Calculated properties

According to DFT (LDA), SnAuAgIn in I-4m2 has a mean density of states in a window of roughly ±0.2 eV centred on E_F of 0.375 states/eV per atom.
At the r²SCAN+D3(BJ)-ATM level, Ta2SiP in P4mm (constrained to the W2SiP lattice) shows a mean density of states in a window of roughly ±0.2 eV centred on E_F of 0.394 states/eV per atom, an average v_F of 4.995 10⁵ m/s, a polarization-averaged intraband plasma energy of 4.845 eV, an ab-plane unscreened plasma frequency of 5.471 eV, a Drude plasma frequency for light polarized along c of 3.251 eV and a (ρλ)_avg over directions of 12.23 10⁻¹⁶ Ω m².
At the HSEsol level, Y2RuCoZn in Imm2 shows a mean density of states in a window of roughly ±0.2 eV centred on E_F of 0.444 states/eV per atom.
According to TASK, Ti2TaRe3 in P3m1 has a mean density of states in a window of roughly ±0.2 eV centred on E_F of 0.611 states/eV per atom.
At the r²SCAN+SOC level, TaPt2 in Immm shows a mean density of states in a window of roughly ±0.2 eV centred on E_F of 0.512 states/eV per atom and an average v_F of 5.975 10⁵ m/s.
At the DFT (r2SCAN) level, Sc2Mn2Ni3Rh in Fmmm shows a mean density of states in a window of roughly ±0.2 eV centred on E_F of 0.406 states/eV per atom, a near-E_F spin polarization of -24.15 % and a maximum local spin moment of 3.966 μ_B.
At the hybrid DFT (HSE06) level, Ta2Co in I4/mcm (ε_biax = -1% in the (001) plane) shows a mean density of states in a window of roughly ±0.2 eV centred on E_F of 0.646 states/eV per atom, an E_strained − E_unstrained of 4.690 meV/atom and an avg. in-plane stress (+ = tension) of -4.997 GPa.
At the hybrid DFT (HSE06) level, Cd3PbSe4 in Pmmm shows a mean density of states in a window of roughly ±0.2 eV centred on E_F of 0.066 states/eV per atom.
According to hybrid DFT (HSE06), NiSi2 in Fm-3m (+1.2% biaxial strain in the (111) plane) has a mean density of states in a window of roughly ±0.2 eV centred on E_F of 0.243 states/eV per atom, an average v_F of 7.553 10⁵ m/s, an E_strained − E_unstrained of 3.180 meV/atom and an avg. in-plane stress (+ = tension) of 3.484 GPa.
At the hybrid DFT (HSE06) level, Al3N2Sb in P3m1 shows a mean density of states in a window of roughly ±0.2 eV centred on E_F of 0.144 states/eV per atom.
At the TM level, Y3AsTe2 in P-3m1 ((0001) biaxial strain, ε_∥ = +1.5%, ε_⊥ = 0) shows a mean density of states in a window of roughly ±0.2 eV centred on E_F of 0.462 states/eV per atom, an E_strained − E_unstrained of 5.701 meV/atom and an avg. in-plane stress (+ = tension) of 2.204 GPa.
According to HISS, HfWSi2C4 in P3m1 has a mean density of states in a window of roughly ±0.2 eV centred on E_F of 0.245 states/eV per atom.
At the DFT-PBEsol level, ScZr3N in Pm-3m shows a mean density of states in a window of roughly ±0.2 eV centred on E_F of 0.940 states/eV per atom, a polarization-averaged intraband plasma energy of 3.721 eV and a (ρλ)_avg over directions of 12.20 10⁻¹⁶ Ω m².
At the WC level, V5Cr in P4/mmm shows a mean density of states in a window of roughly ±0.2 eV centred on E_F of 1.515 states/eV per atom.
According to WC, Ca2La4Sn2AsN in I4/mmm has a mean density of states in a window of roughly ±0.2 eV centred on E_F of 0.587 states/eV per atom.
At the optB88-vdW level, SrMgAg5 in I-4m2 (uniaxial strain ∥ [001]: -1.5%) shows a mean density of states in a window of roughly ±0.2 eV centred on E_F of 0.374 states/eV per atom.
According to HSE03, TiAs in P63/mmc (at 2.5 GPa) has a mean density of states in a window of roughly ±0.2 eV centred on E_F of 0.339 states/eV per atom.
At the DFT-PBEsol level, Zr2MoPd in Fm-3m shows a mean density of states in a window of roughly ±0.2 eV centred on E_F of 0.471 states/eV per atom, a G_VRH of 66.10 GPa, a Young's modulus (Voigt–Reuss–Hill average) of 175.0 GPa, a C11 of 260.1 GPa, a C12 of 117.7 GPa and a C44 of 62.91 GPa.
According to DFT-PBEsol, ScZr2N3 in Immm has a mean density of states in a window of roughly ±0.2 eV centred on E_F of 0.263 states/eV per atom, a G_VRH of 172.9 GPa, a Young's modulus (Voigt–Reuss–Hill average) of 422.3 GPa, a polarization-averaged intraband plasma energy of 7.023 eV, a (ρλ)_avg over directions of 9.354 10⁻¹⁶ Ω m² and a polycrystalline Poisson's ratio ν (Hill average) of 0.221.
According to PBEsol+SOC, BaFeO3 in Pm-3m (ε_biax = -2.25% in the (001) plane) has a mean density of states in a window of roughly ±0.2 eV centred on E_F of 0.232 states/eV per atom, a maximum local spin moment of 2.749 μ_B and a maximum magnitude of the site-projected orbital moment of 0.023 μ_B.
According to DFT-PBEsol, ZnNbF6 in P312 (remark: doubtful: a missing or small moment may come from starting with too little spin, or none) has a mean density of states in a window of roughly ±0.2 eV centred on E_F of 1.523 states/eV per atom.
At the r²SCAN+rVV10+SOC level, CoSn2 in Fm-3m (+1% biaxial strain in the (001) plane) shows a mean density of states in a window of roughly ±0.2 eV centred on E_F of 0.548 states/eV per atom, an average v_F of 5.809 10⁵ m/s, an E_strained − E_unstrained of 2.311 meV/atom and an avg. in-plane stress (+ = tension) of 1.948 GPa.
According to vdW-DF-cx, ordered Sn0.3Si0.7 in I-4m2 (uniaxial strain ∥ [110]: +3%, transverse dimensions constant) (remark: doubtful: the average over energy may be far from the value at the Fermi level itself, and can even change the other way) has a mean density of states in a window of roughly ±0.2 eV centred on E_F of 0.134 states/eV per atom.
According to hybrid DFT (HSE06), LaPdHgGa2 in I-4m2 has a mean density of states in a window of roughly ±0.2 eV centred on E_F of 0.479 states/eV per atom.